formula; space group; system; method; remark; result
Cl on O's site in amorphous Ga-Zn oxide (Ga:Zn = 1:1); -; at an O site originally bonded to Ga at 1.83 Å, Ga at 1.84 Å, Zn at 1.98 Å, Fermi level at the conduction band minimum, against ½Cl2 and ½O2; HSE06 (relaxed in HSE06); "a learned potential made the glass; not checked against measurements; one site in one model; the ion has left its site, so it's more like an interstitial near a neutral vacancy"; E_f (q = -1) 2.86 eV
V_O with added N near the a-SiO2/a-InGaZnO4 interface (model 2); -; 6.6 Å into the a-InGaZnO4 from interface 1; HSE06; "one site in one model; a metastable level; includes a wider rearrangement of the stack; an unsure charge correction; this method missed its lab check"; (+3/+2) charge transition level above the VBM of amorphous InGaZnO4 1.58 eV
beta-Si3N4; P63/m; vacancy of N next to a vacancy of Si, on the N site with 3 Si neighbours at a mean 1.73 Å, net spin 1 μB at charge -2 and 0 μB at charge -3; HISS; "one charge is never the lowest (negative U); such values missed their lab check"; "PL band width W(0 K) for electron capture by the -2 state 0.66 eV; spectral width of the emission at T = 0 K (h⁺ capture, initial q = -3) 0.59 eV"
amorphous Si4O5N2; -; reaction Si-N + H2O → Si-OH + H-N of one molecule with one Si-N bond, at one 1.73 Å bond picked as typical, with the attacked Si bonded to 2 O and 2 N, and the leaving N to 3 Si at angles of 107° and 129° to the bond, at the transition state; r2SCAN+rVV10; "a learned potential made the glass; the attacked bond doesn't fully break"; "imag. freq. (rest of host fixed) 1095 1/cm; Si–N distance (attacked atom to leaving atom) 1.88 Å; Si–O_mol distance at the attacked Si 1.83 Å; interatomic distance between the reacting molecule's O and the migrating H 1.33 Å; d(N_leaving–H_transferred) 1.21 Å"
isolated neutral As–Ta atom pair; -; ΔE = E_pair − ΣE_atom, lowest electronic state identified; scalar-relativistic LDA; "not checked against measurements; lacks spin-orbit coupling, which matters here"; "pair interaction energy at an interatomic distance of 1.6 Å 8.022 eV; pair interaction energy at an interatomic distance of 1.8 Å -1.041 eV; pair interaction energy at an interatomic distance of 2 Å -4.506 eV; pair interaction energy at an interatomic distance of 2.2 Å -5.319 eV"
isolated neutral Cu–Bi atom pair; -; ΔE = E_pair − ΣE_atom, lowest electronic state identified; scalar-relativistic Hartree-Fock; not checked against measurements; "pair interaction energy at an interatomic distance of 0.35 Å 8428.9 eV; pair interaction energy at an interatomic distance of 0.4 Å 5798.2 eV; pair interaction energy at an interatomic distance of 0.45 Å 4109.9 eV; pair interaction energy at an interatomic distance of 0.5 Å 2951.6 eV; pair interaction energy at an interatomic distance of 0.6 Å 1557.6 eV; pair interaction energy at an interatomic distance of 0.7 Å 875.1 eV"
adlayer of C6H6 on the Si termination of C54-structured TiSi2(111); -; supercell area of 1.36 nm²; RPBE//rev-vdW-DF2; not checked against measurements; "E_ads per adsorbate at 0.7 nm⁻² (average, negative = bound) 0.22 eV; E_ads per adsorbate at 1.5 nm⁻² (average, negative = bound) 0.27 eV; E_ads per adsorbate at 2.2 nm⁻² (average, negative = bound) 0.27 eV; E_ads per adsorbate at 2.9 nm⁻² (average, negative = bound) 0.25 eV"
homogeneous gas-phase reaction in which Si(CH3)3(N(CH3)2) exchanges a ligand with AlCl3 to yield SiCl(CH3)2(N(CH3)2) and Al(CH3)Cl2; -; -; ωB97M-V//ωB97X-D3(BJ); not checked against measurements; "reaction enthalpy ΔH_r (298 K) 14.6 kJ/mol; molar Gibbs energy change on reaction at 100 °C and a pressure of 1 bar 9.2 kJ/mol; molar Gibbs energy change on reaction at 200 °C and a pressure of 1 bar 8.1 kJ/mol; molar Gibbs energy change on reaction at 300 °C and a pressure of 1 bar 7.1 kJ/mol; molar Gibbs energy change on reaction at 400 °C and a pressure of 1 bar 6.1 kJ/mol"
SO2 adsorbed on TiN(111), with a full layer of NH in the places of the next N; -; coverage 1.08 per nm², intact; r2SCAN+rVV10; an idealized termination; "E_def(surface) 0.05 eV; adsorbate preparation energy 0.09 eV; adsorbate-slab interaction energy, excluding deformation energies -0.90 eV; ΔE_c,nl on adsorption (nonlocal dispersion term) -0.17 eV; ΔZPE_ads 0.01 eV; maximum harmonic frequency of the adsorbate 1211 1/cm"
amorphous InGaZnO_x (In/Ga/Zn molar ratio 1/1/2); -; In atom (bonded to 5 O at 2.05 to 2.13 Å), defect-free quenched configuration #5; HSE06 on r2SCAN geometries; "such values missed their lab check, which had only other elements; a learned potential made the glass"; C_Q (e²qQ/h) of ¹¹⁵In -198 MHz
the gas-phase abstraction CrO2Cl2 + H → CrO2Cl + HCl; -; -; ωB97M-V//ωB97X-D3(BJ); this method missed its lab check on transition metals' reaction enthalpies; "reaction enthalpy ΔH_r (298 K) -169.9 kJ/mol; molar Gibbs energy change on reaction at 100 °C and a pressure of 1 bar -192.9 kJ/mol; molar Gibbs energy change on reaction at 200 °C and a pressure of 1 bar -198.3 kJ/mol; molar Gibbs energy change on reaction at 300 °C and a pressure of 1 bar -203.3 kJ/mol; molar Gibbs energy change on reaction at 400 °C and a pressure of 1 bar -208.1 kJ/mol"
amorphous InGaZnO4; -; "hydroxyl's H at interstitial H (charge -1; with two electrons trapped on metals)"; HSE06 on r2SCAN geometries; "such values missed their lab check, which had only other elements; a learned potential made the glass; some sites may ionize in a larger cell; some sites aren't minima in HSE06; most sites include a lasting rearrangement of the glass; most sites are probably less stable than at charge +1"; "mean magnitude of the ²H quadrupolar coupling constant C_Q over the 7 sites whose O is bonded to 1 Ga and 1 Zn 0.216 MHz; mean magnitude of the ²H quadrupolar coupling constant C_Q over the 3 sites whose O is bonded to 1 Ga and 2 Zn 0.259 MHz; mean magnitude of the ²H quadrupolar coupling constant C_Q over the 5 sites whose O is bonded to 2 In and 1 Zn 0.247 MHz; mean magnitude of the ²H quadrupolar coupling constant C_Q over the 11 sites whose O is bonded to 1 In and 1 Ga 0.241 MHz; size of the quadrupole coupling C_Q of ²H (mean over the 5 sites where its O is bonded to 1 In, 1 Ga and 1 Zn) 0.229 MHz; mean magnitude of the ²H quadrupolar coupling constant C_Q over the 3 sites whose O is bonded to 1 In and 1 Zn 0.250 MHz"
amorphous InGaZnO_x (In/Ga/Zn molar ratio 4/2/3); -; metal atom (of those within 4 Å) whose 1s level changes most at an O vacancy (charge +2); LAK ΔSCF on r2SCAN geometries; "not checked against measurements; a learned potential made the glass; some sites include a lasting rearrangement of the glass"; In 3d binding energy shift scatter (1σ, 8 sites where the selected atom is In) 0.12 eV
gaseous CoBr(CO)2; -; name: bromodicarbonylcobalt; ωB97M-V//ωB97X-D3(BJ); not checked against measurements; "vertical ionisation energy (VIE) 8.87 eV; adiabatic ionisation potential (AIP) 8.44 eV"
4H-SiC; P63mc, no. 186; K dopant on a Si site, Wyckoff site 2a, coordination number 4 with C ligands, mean distance 1.88 Å, each chemical potential equal to the energy per atom of the pure element; rev-vdW-DF2 with HSE06 band edges; "not converged with the cell's size; not checked against measurements"; "energy of defect formation with the Fermi level at the gap centre 9.39 eV; thermodynamically stable charge state at E_F = E_VBM + E_g/2 0.00 e"
2×1-reconstructed Si(100) with NH2 and H sharing each dimer and no alternation of the NH2 side along the row; -; reaction N-H* + SiMe3(NMe2) → N-SiMe3* + HNMe2 (first ligand exchange), 1.18 nm² supercell; r2SCAN+rVV10; -; "transition-state interatomic distance of the H–N bond made in the reaction 1.08 Å; transition-state interatomic distance of the Si–N bond made in the reaction 2.42 Å; transition-state interatomic distance of the N–H bond broken in the reaction 1.64 Å; transition-state interatomic distance of the Si–N bond broken in the reaction 1.89 Å; lower bound on the imaginary vibrational wavenumber of the transition state 162 1/cm"
clean (110) surface of tantalum with adsorbed chlorotrimethylsilane; -; undissociated, 0.81 molecules/nm²; rev-vdW-DF2; "the same calculation in r2SCAN+rVV10 missed its lab check; at best metastable, as a reacted form is lower in r2SCAN+rVV10"; adsorbate binding energy E_b (more negative = stronger binding) -0.65 eV
unsupported 8-cation-layer (011) slab cleaved from ferroelectric o-Hf0.5Zr0.5O2 (Pca21); -; polar axis along c, alternating Hf and Zr planes, 4 H2O adsorbed on each surface and 1 H⁺ transferred from the positive to the negative surface per 37 Å² cell; r2SCAN+rVV10; not checked against measurements; "mean bond length in cation plane 7 from the P+ surface 2.140 Å; mean bond length in cation plane 8 from the P+ surface 2.117 Å"
one C solute atom at a top-plane substitutional site of the Rh(211) stepped surface; -; C moves off-site on relaxation; r2SCAN+rVV10 on rescaled rev-vdW-DF2 geometries; "the same calculation in rev-vdW-DF2 missed its lab check on pure metals; the slab may have a lower magnetic state"; "substitution energy of C for Rh (C referenced to gas-phase CH4 minus 2 H2, Rh to solid Rh) 1.48 eV; impurity segregation energy, E(this site) − E(same site type 4.5 Å deep) -2.20 eV"
Hf(NH2) adsorbed on Hf/N-terminated HfN(100); -; -; optB88-vdW//rev-vdW-DF2; the same calculation in rev-vdW-DF2 missed its lab check; formation energy w.r.t. Hf(s) + NH3(g) + H2(g) -0.04 eV
Ir(hfac)(CO) adsorbed on Ir(211); -; hfac: hexafluoroacetylacetonate; rev-vdW-DF2; -; "internal Ir-O bond length of the adsorbate 2.00 Å; r_max(C–F), adsorbate-internal bonds 1.36 Å"
electron-impact dissociative attachment of CuCl(NH3) gas forming Cu(NH3) and Cl⁻; -; -; B2GP-PLYP-D3(BJ)//ωB97X-D3(BJ); not checked against measurements; thermodynamic energy threshold E_thr at 0 K 1.48 eV
dissociative attachment of a free electron to SnF3(NH2) (gas phase, products SnF2(NH2)⁻ and F); -; -; PBE0-D3(BJ)//ωB97X-D3(BJ); not checked against measurements; thermodynamic energy threshold E_thr at 0 K 1.38 eV
amorphous InGaZnO_x (In/Ga/Zn molar ratio 5/1/6); -; "O atom (bonded to 1 In and 3 Zn; 3.90 Å from the defect) at an O vacancy holding one H (charge -1; as H on metal; the missing O was bonded to 4 In; nearest metals In at 1.7 Å, In at 2.2 Å, In at 2.3 Å, In at 2.6 Å and In at 3.7 Å)"; LAK on r2SCAN geometries; "such values missed their lab check; a learned potential made the glass; it may ionize in a larger cell; metals trap two of the electrons, and in HSE06 such forms are almost never as stable as charge +1; the sign means little, as η is near 1"; ¹⁷O C_Q -1.92 MHz